Computed values

Compound & Case & Theory & Remark & C_Q(¹⁷O) [MHz] & Electric-field-gradient (EFG) asymmetry η \\
\hline
amorphous InGaZnO$_{4}$ cooled from the melt at 270 K/ps & O atom (bonded to 2 Ga and 2 Zn; 2.70 Å from the defect) at an O vacancy (charge 0; the missing O was bonded to 1 In and 3 Zn; nearest metals In at 1.4 Å, Zn at 1.7 Å, Zn at 2.1 Å, Zn at 2.4 Å and Ga at 3.7 Å) & r2SCAN meta-GGA & such values missed their lab check; a learned potential made the glass & -2.53 & 0.77 \\